When the (101) surface of Ba2TeF2 (I4/mmm) (ending in half a plane of Te over F, from the bulk band edges) is calculated with hybrid DFT (HSE06), the ionization potential is 5.50 eV.

We ran hybrid DFT (HSE06) on the (10-10) facet of hexagonal LaSeF (lanthanum fluoride selenide) (P63/mmc, No. 194) (outermost layer F (out of LaF), subsurface La (out of LaF) and 2 Se, from the bulk band edges) and found that its ionization potential is 5.55 eV.

When the (10-1) facet of monoclinic Ca2HfSnN4 (P2/m, No. 10) (outermost layer CaHfN2, subsurface N, from the bulk band edges) is calculated with hybrid DFT (HSE06), the ionization potential is 4.07 eV.

When the (100) facet of monoclinic Hg3ZrS2Cl6 (P21/c, No. 14) (outermost layer SCl, subsurface 3 Hg, from the bulk band edges) is calculated with hybrid DFT (HSE06), the ionization potential is 7.75 eV.

We ran hybrid DFT (HSE06) on the (010) facet of orthorhombic CdSb2 (Pna21, No. 33) (outermost layer Cd, subsurface Sb and Sb, from the bulk band edges) and found that its ionization potential is 4.49 eV.

When the (110) facet of anti-bixbyite calcium nitride (outermost layer Ca2N, subsurface Ca2N2, from the bulk band edges) is calculated with DFT (r2SCAN), the ionization potential is 3.07 eV.

We ran hybrid DFT (HSE06) on the (120) facet of orthorhombic GeF2 (germanium difluoride) (Pnma, No. 62) (outermost layer F, subsurface Ge, from the bulk band edges) and found that its ionization potential is 7.64 eV.

When the (110) facet of tetragonal AgMg2AlSe4 (I-42m, No. 121) (outermost layer Se, subsurface 2 Mg, from the bulk band edges) is calculated with hybrid DFT (HSE06), the ionization potential is 6.56 eV.

When the (010) facet of monoclinic NiC2O4 (nickel oxalate) (P21/c, No. 14) (outermost layer 2 O, subsurface C, from the bulk band edges) is calculated with r2SCAN+U, the ionization potential is 8.46 eV.

When the (10-14) facet of rhombohedral antimony triiodide (R-3, No. 148) (outermost layer I (out of SbI2), subsurface half a plane of I, SbI (out of SbI2) and SbI2, from the bulk band edges) is calculated with hybrid DFT (HSE06), the ionization potential is 6.45 eV.

When the (10-1) facet of monoclinic Na3SbO4 (sodium orthoantimonate) (P2/c, No. 13) (outermost layer O, subsurface O and Na3Sb, from the bulk band edges) is calculated with hybrid DFT (HSE06), the ionization potential is 6.29 eV.

When the (10-11) surface of CaAl2Ge2O8 (P-3) (ending in O over Al, from the bulk band edges) is calculated with DFT (r2SCAN), the ionization potential is 8.10 eV.

When the (011) surface of BeB2C2 (Pmmn) (ending in 2 C over Be, from the bulk band edges) is calculated with hybrid DFT (HSE06), the ionization potential is 5.88 eV.

When the (110) facet of cubic ordered Ga0.25Al0.75P (P-43m, No. 215) (outermost layer GaAlP2, subsurface Al2P2, from the bulk band edges) is calculated with DFT (r2SCAN), the ionization potential is 5.91 eV.

We ran DFT (r2SCAN) on the (0001) facet of hexagonal LiNbO2 (lithium niobite) (P63/mmc, No. 194) (outermost layer half a plane of Li, subsurface O, from the bulk band edges) (remark: The ionisation energy lies outside the usual range, so it may be wrong) and found that its ionization potential is 1.24 eV.

We ran hybrid DFT (HSE06) on the (010) surface of Ti(CO3)2 (P21/c) (ending in O over Ti, from the bulk band edges) and found that its ionization potential is 10.55 eV.

We ran hybrid DFT (HSE06) on the (10-1) surface of BaIn2P2 (P21/m) (ending in In over 2 P, from the bulk band edges) and found that its ionization potential is 3.77 eV.

When the (001) surface of Cu5O2(PO4)2 (P-1) (ending in 2 O over Cu, from the bulk band edges) is calculated with DFT (r2SCAN), the ionization potential is 6.79 eV.

We ran hybrid DFT (HSE06) on the (102) facet of tetragonal SrZnPF (P4/nmm, No. 129) (outermost layer ZnF, subsurface SrP, from the bulk band edges) and found that its ionization potential is 4.03 eV.

We ran DFT (r2SCAN) on the (100) facet of cubic Ge3N4 (germanium nitride) (I-43d, No. 220) (outermost layer half a plane of N, subsurface Ge, from the bulk band edges) and found that its ionization potential is 6.17 eV.

We ran DFT (r2SCAN) on the (30-1) surface of CdZnS2 (Cm) (ending in Cd2Zn2S3 over S, from the bulk band edges) and found that its ionization potential is 6.32 eV.

We ran hybrid DFT (HSE06) on the (100) facet of cubic ZnIr2S4 (Fd-3m, No. 227) (outermost layer half a plane of Zn, subsurface 2 S, from the bulk band edges) and found that its ionization potential is 5.79 eV.

We ran r2SCAN+U on the (100) surface of Ba2CoWO6 (Fm-3m) (ending in O over 2 Ba, from the bulk band edges) and found that its ionization potential is 3.65 eV.

When the (001) surface of K2MoO3S (C2/m) (ending in S over O, from the bulk band edges) is calculated with DFT (r2SCAN), the ionization potential is 6.52 eV.

When the (101) facet of tetragonal Zn2SnSiAs4 (I-42m, No. 121) (outermost layer Sn, subsurface As, from the bulk band edges) is calculated with DFT (r2SCAN), the ionization potential is 4.47 eV.

When the (11-2) facet of monoclinic Ag2CdSnSe3S (Cm, No. 8) (outermost layer Se, subsurface Sn, Se and Ag, from the bulk band edges) is calculated with r2SCAN+rVV10, the ionization potential is 5.46 eV.

When the (210) facet of cubic ordered Cd0.25Zn0.75S (P-43m, No. 215) (outermost layer Cd (out of CdZn), subsurface S, half a plane of Zn and S, from the bulk band edges) is calculated with hybrid DFT (HSE06), the ionization potential is 6.04 eV.

We ran hybrid DFT (HSE06) on the (10-1) facet of triclinic C18H20Cu2I2N2O4S2 (P-1, No. 2) (outermost layer OH (out of O2H), subsurface O (out of O2H) and H, from the bulk band edges) and found that its ionization potential is 5.64 eV.

We ran hybrid DFT (HSE06) on the (10-14) facet of rhombohedral GaMoF6 (R-3, No. 148) (outermost layer F, subsurface F and GaMoF2, from the bulk band edges) and found that its ionization potential is 8.12 eV.

When the (001) facet of tetragonal CsBrF (I4/mmm, No. 139) (outermost layer F, subsurface Cs, from the bulk band edges) is calculated with hybrid DFT (HSE06), the ionization potential is 6.16 eV.

When the (001) facet of tetragonal Zn2SnGeAs4 (I-4, No. 82) (outermost layer half a plane of As, subsurface ZnSn, from the bulk band edges) is calculated with hybrid DFT (HSE06), the ionization potential is 5.22 eV.

When the (110) facet of tetragonal FePdTeO6 (P42nm, No. 102) (outermost layer half a plane of O, subsurface 3 O, from the bulk band edges) is calculated with DFT (r2SCAN), the ionization potential is 7.49 eV.